Q: What does DFT-r2SCAN give for Al3Te2Se2 in C2/m, monoclinic?
A: The B_0 is 50 GPa.

Q: What does SevenNet-l3i5 (machine-learned potential) give for Pd3Se2 in R32, rhombohedral?
A: The B_0 is 70 GPa.

Q: What does DFT-PBEsol give for antiperovskite AlYb3C?
A: The B_0 is 44 GPa.

Q: What does DFT-r2SCAN give for MgHg3S4 in Amm2, orthorhombic?
A: The B_0 is 59 GPa.

Q: What does PET-OMat-S (machine-learned potential) give for MnFeSi2 in Fm-3m?
A: The B_0 is 222 GPa.

Task: estimate the PET-OMat-S (machine-learned potential) result for InCuPdTi in F-43m, cubic.
Answer: B_0 127 GPa

Q: What does PET-OMat-S (machine-learned potential) give for PbNiTi in Cmcm, orthorhombic?
A: The B_0 is 114 GPa.

Task: estimate the PET-OMat-S (machine-learned potential) result for Zn5Au in P2_1/m, monoclinic.
Answer: B_0 66 GPa

Q: What does SevenNet-0 (machine-learned potential) give for Ag4Pd4La3 in Immm, orthorhombic (on the lattice of La3Pd4Zn4)?
A: The B_0 is 112 GPa.

Task: estimate the PET-OMat-S (machine-learned potential) result for ZnAsP in I212121.
Answer: B_0 48 GPa

Task: estimate the DFT-PBEsol result for Ti2In2O7 in C2/m, monoclinic.
Answer: B_0 135 GPa

Task: estimate the SevenNet-0 (machine-learned potential) result for Fe3Pd3Pt2 in Pmmm.
Answer: B_0 147 GPa

Task: estimate the Stillinger-Weber (force field) result for HgCd4Se5 in I-4, tetragonal.
Answer: B_0 53 GPa

Task: estimate the DFT-r2SCAN result for Ga4Al2As3Bi3 in P3m1, trigonal.
Answer: B_0 54 GPa

Q: What does DFT-PBEsol give for ZnUSr2O6 in Fm-3m, cubic?
A: The B_0 is 128 GPa.

Q: What does SevenNet-l3i5 (machine-learned potential) give for Ti6AgSe8 in R-3?
A: The B_0 is 41 GPa.

Q: What does DFT-HSE06 give for FeIn3 in P42/mnm (remark: doubtful: a missing or small moment may come from starting with too little spin, or none)?
A: The B_0 is 88 GPa.

Task: estimate the DFT-r2SCAN result for Co6TaMg in P4/mmm, tetragonal.
Answer: B_0 181 GPa

Q: What does DFT-r2SCAN give for CdNiMg2 in Fm-3m, cubic (on the lattice of Mg2NiCu)?
A: The B_0 is 138 GPa.

Q: What does PET-MAD-S 1.6 (machine-learned potential) give for SnAl2GaRhSc3Ge in Ima2, orthorhombic?
A: The B_0 is 93 GPa.

Task: estimate the DFT-PBEsol result for SrMgAg5 in I-4m2.
Answer: B_0 72 GPa

Q: What does PET-OMat-S+D3(BJ) (machine-learned potential) give for Li2LaSbTe3S in Pm?
A: The B_0 is 35 GPa.

Q: What does MACE-MPA-0 (machine-learned potential) give for BaVO3 in P21/m (on the lattice of SrVO3) (remark: doubtful: it relaxed to a cell whose proportions differ from the given one's by over 8%)?
A: The B_0 is 53 GPa.

Task: estimate the MACE-MPA-0 (machine-learned potential) result for BaLi2GeSTeSe2 in Cm, monoclinic.
Answer: B_0 28 GPa